{"compound": "bare monoclinic WO₃(001) substrate", "system": "ordered monolayer of the phosphonic acid C8H19O3P (R-PO(OH)2 → RPO3H* + H*, R = octyl, H* on a surface anion), 3.69 molecules per nm², 2 per cell", "method": "r2SCAN+rVV10 on rev-vdW-DF2 geometries", "remark": "this kind of calculation missed its lab check; such changes were mostly too negative; protons moved, so the layer isn't quite the equation's product", "surface-dipole contribution to the work function change on coating (vacuum-level step, no band bending) [eV]": -2.08}
{"compound": "rocksalt MgO with 2 Mg replaced by Be in a supercell of 16 formula units", "system": "one quasi-random cell, (111) film at -2% biaxial strain, space group P1, pseudocubic axes a ≤ b ≤ c, single domain at 0 K and fixed strain", "method": "DFT (PBEsol)", "remark": "not checked against measurements; r2SCAN+rVV10 misses the rise in permittivity seen in real (Be,Mg)O films", "effective out-of-plane k value over ±1 MV/cm": 9.86, "electric-field-induced polarisation normal to the film plane at 1 MV/cm [μC/cm²]": 0.78, "out-of-plane energy storage density at 1 MV/cm [J/cm³]": 0.39}
{"compound": "unpassivated, adsorbate-free p(2x2) Si₀.₅Ge₀.₅(100) with buckled surface dimers", "system": "PH3 adsorbed, 1.22 nm² cell", "method": "transition-state theory on HSE06-D3(BJ)//r2SCAN+rVV10", "remark": "not checked against measurements; one random arrangement of the alloy", "Arrhenius activation energy for molecular desorption (250 °C) [eV]": 1.25, "lg(k_des/s⁻¹), molecular desorption, T = 150 °C": 0.8, "lg(k_des/s⁻¹), molecular desorption, T = 250 °C": 3.6, "lg(k_des/s⁻¹), molecular desorption, T = 350 °C": 5.6, "lg(k_des/s⁻¹), molecular desorption, T = 450 °C": 6.9}
{"compound": "cleavage of the Si–Ge bond by HF in water for the SiH(SiH₃)₂-GeH₃ cluster model of SiGe", "system": "3 further explicit waters, etchant at 1 mol/L, associative path", "method": "LC-ωPBE-D3(BJ)/SMD//B3LYP-D4", "remark": "this method missed its lab check; the change with temperature is unreliable; ωB97M-V's barriers for Ge and SiGe are far above those from measured etch rates", "lg(k/s⁻¹) per bond from Eyring theory at 80 °C and c(etchant) = 1 mol/L": -7.1}
{"compound": "gaseous BCl3(OMe2)⁺", "system": "doublet, cation of: trichloro(dimethyl ether)boron", "method": "ωB97X-D3(BJ)", "shortest center-to-ligand B-Cl distance [Å]": 1.751, "longest center-to-ligand B–Cl distance [Å]": 1.867, "B–O separation [Å]": 1.512, "smallest Cl–B–Cl valence angle [degrees]": 85, "largest Cl–B–Cl bond angle [degrees]": 118, "narrowest Cl–B–O angle [degrees]": 109}
{"compound": "a-In–Ga–Zn–O with cation ratio In:Ga:Zn = 3:1:2", "system": "O atom (of a hydroxyl; neighbours Zn at 1.94 Å (which has 4 O), In at 2.23 Å (6 O), Ga at 2.33 Å (5 O); H at 0.980 Å; 0.98 Å from the defect) at interstitial H (charge -1; as a hydroxyl; nearest metals Zn at 2.5 Å, Ga at 2.9 Å, In at 2.9 Å, Ga at 2.9 Å and In at 3.0 Å)", "method": "DFT (r2SCAN)", "remark": "not checked against measurements; a learned potential made the glass; it may ionize in a larger cell; metals trap two of the electrons, and in HSE06 such forms are almost never as stable as charge +1; without the cell's charged background, about 0.2 eV higher per unit of positive charge; with the core hole its sign may differ", "initial-state O 1s core-level binding energy shift relative to the O average in the defect-free film [eV]": 1.00, "O 1s binding energy shift in the initial-state approximation, relative to the same atom without the defect [eV]": 1.48}
{"compound": "TaI₅* + SiI₃* → TaI₄* + SiI₄* on TaSi₂(101̄2) (Si termination)", "method": "rev-vdW-DF2", "remark": "this method missed its lab check; close to its periodic image, so may depend on the cell's size; a lower path, on which other bonds change too, may exist; the barrier may be far too high, as the path may not begin at the reactant's lowest pose; further bonds break past the saddle", "transition-state energy relative to the separately adsorbed reactants [eV]": 0.89}
{"compound": "reaction BCl⁻(g) → B(g) + Cl⁻(g)", "method": "ωB97M-V//ωB97X-D3(BJ)", "remark": "not checked against measurements; more diffuse functions might bind the anion more; the ion is at best metastable", "D(0 K) [eV]": 1.62}
{"compound": "the gas-phase reaction Al(C2H5)2F → Al(C2H5)2 + F", "method": "rev-vdW-DF2//PBE0-D3(BJ)", "remark": "not checked against measurements", "ΔH_rxn at 298 K [kJ/mol]": 671.0}
{"compound": "Sb substituting for Si at the (111) twin boundary in MnP-type NiSi", "system": "most stable site, one solute atom per 1.14 nm²", "method": "DFT (r2SCAN)", "nearest Ni neighbor distance of the Sb solute [Å]": 2.43, "nearest Si neighbor distance of the Sb solute [Å]": 2.79, "net Bader charge of the Sb solute [e]": 0.30, "atomic volume of the Sb solute (Voronoi) [Å³]": 14.6}
{"compound": "gas-phase negative ion formation via e⁻ + BeCl₂ → BeCl⁻ + Cl", "method": "ωB97M-V//ωB97X-D3(BJ)", "remark": "not checked against measurements", "thermochemical reaction threshold ΔE(0 K) [eV]": 4.43}
{"compound": "an O vacancy near the interface of amorphous Al2O3 on amorphous InGa3Zn2O8", "system": "4.9 Å into the amorphous InGa3Zn2O8 from interface 1, total charge 0, reaction: the O vacancy + H2 → 2 H on its cations", "method": "r2SCAN + transition-state theory with a kT/h prefactor", "remark": "one path at one site in one model; not checked against measurements", "order of magnitude, log10(k/s⁻¹), of the forward rate with zero-point vibrational energy correction at 125 °C": 4.0, "order of magnitude, log10(k/s⁻¹), of the forward rate with zero-point vibrational energy correction at 400 °C": 7.9, "log10 of the ZPE-corrected reverse rate constant in s⁻¹ at 125 °C": 0.7, "log10 of the ZPE-corrected reverse rate constant in s⁻¹ at 400 °C": 5.9}
{"compound": "amorphous HfO₂ with 6.7 OH per 100 Å² of surface", "system": "tetrakis(ethylmethylamido)hafnium adsorbed on a full inhibitor layer of acetylacetone (enol) (bound by Hacac + OH* → C5H7O2* + H2O; 3.3 per nm²), less one molecule per cell,, 1.19 nm² cell", "method": "r2SCAN+rVV10", "remark": "crowded by its periodic images; one patch of a glass that a learned potential made", "d_min(Hf_molecule–H_inhibitor) [Å]": 3.04, "height of the precursor Hf atom above the topmost heavy atom of the undisturbed layer [Å]": 1.3, "net Bader charge of the adsorbed molecule [e]": 0.02}
{"compound": "dissociative ionization of gaseous BCl₂Br into BClBr + Cl⁺ + 2 e⁻ by electron impact", "method": "r2SCAN-D4//ωB97X-D3(BJ)", "remark": "not checked against measurements", "thermochemical reaction threshold ΔE(0 K) [eV]": 17.94}
{"compound": "h-BN", "space_group": "P63/mmc", "system": "Mg on B's site next to interstitial H, at the measured lattice, charge 0, Cs symmetry", "method": "RPBE", "H-N bond distance at the defect site [Å]": 1.026, "H...N separation between the hydrogen of the defect and the closest acceptor it points towards [Å]": 2.162}
{"compound": "dissociation of adsorbed C₂H₄ into CH₂CH* and H* on Si-terminated Mo₅Si₃(110)", "method": "RPBE//rev-vdW-DF2", "remark": "not checked against measurements", "reaction energy E_rxn, non-interacting separate adsorbates [eV]": 0.43}
{"compound": "elementary step CH₃NCH* + O* → CH₃NC* + OH* on Ru(0001)", "method": "optB88-vdW//rev-vdW-DF2", "remark": "not checked against measurements", "reaction energy E_rxn, non-interacting separate adsorbates [eV]": 0.80}
{"compound": "cyclo[CH(O)CHCHCHCHCH]* → C₆H₆* + O* on Ir(111)", "method": "r2SCAN+rVV10//rev-vdW-DF2", "remark": "the same calculation in rev-vdW-DF2 missed its lab check", "intrinsic activation energy of the surface step, from the adsorbed reactant [eV]": 1.32}
{"compound": "gas-phase reaction Zr(NH2)4 → Zr(NH2)3 + NH2", "method": "ωB97M-V//PBE0-D3(BJ)", "remark": "not checked against measurements", "enthalpy of bond dissociation at 298 K [kJ/mol]": 416.2, "free energy change ΔG for the reaction at 298 K, 1 bar [kJ/mol]": 372, "free energy change ΔG for the reaction at 500 K, 1 bar [kJ/mol]": 342, "free energy change ΔG for the reaction at 700 K, 1 bar [kJ/mol]": 313}
{"compound": "MoSi2-type Au₂Al", "space_group": "I4/mmm", "system": "r2SCAN structure", "method": "hybrid DFT (HSE06)", "remark": "the lattice has imaginary phonons at 295 K in one or more functionals", "ballistic conductance per unit area across the (001) plane [×10¹⁵ S/m²]": 0.565, "ballistic conductance per unit area across the (100) plane [×10¹⁵ S/m²]": 0.731, "ballistic conductance per unit area across the (110) plane [×10¹⁵ S/m²]": 0.738, "ballistic conductance per unit area across the (101) plane [×10¹⁵ S/m²]": 0.707, "ballistic conductance per unit area across the (111) plane [×10¹⁵ S/m²]": 0.727}
{"compound": "gaseous WClBr3", "system": "name: tribromochlorotungsten", "method": "binary-encounter-Bethe (BEB) theory on Hartree-Fock orbitals with an ωB97M-V threshold", "remark": "not checked against measurements; Hartree-Fock's electronic state may differ from DFT's", "maximum total EI cross section [Å²]": 18.5, "electron impact energy at maximum σ_ion [eV]": 66}
{"compound": "TiO₂:Y,Cl (rutile, 1 Y_Ti + 1 Cl_O in 8 f.u.)", "system": "lowest arrangement found, stress-free, space group Cm, the ideal rutile cell's axes a ≤ b", "method": "DFT (PBEsol)", "remark": "not checked against measurements; the cell is polar, so this may be a frozen ferroelectric's response; undoped rutile TiO2 comes out much too soft; includes local shifts around the defects", "polarization P from ionic displacements and formal charges [μC/cm²]": 18.8}
{"compound": "loss of H⁻ from CHFCl₂ on gas-phase electron attachment to leave neutral CFCl₂", "method": "B2GP-PLYP-D3(BJ)//ωB97X-D3(BJ)", "remark": "not checked against measurements", "thermochemical reaction threshold ΔE(0 K) [eV]": 3.52}
{"compound": "amorphous InGaZnO₄ (a-InGaZnO₄)", "system": "In atom (bonded to 6 O; 3.16 Å from the defect) at interstitial H (charge +1; as a hydroxyl; nearest metals In at 2.5 Å, Ga at 2.5 Å, Zn at 2.5 Å, In at 2.5 Å and In at 3.0 Å)", "method": "LAK on r2SCAN geometries", "remark": "such values missed their lab check, which had only other elements; a learned potential made the glass", "nuclear quadrupole interaction constant C_Q(¹¹⁵In) [MHz]": -98}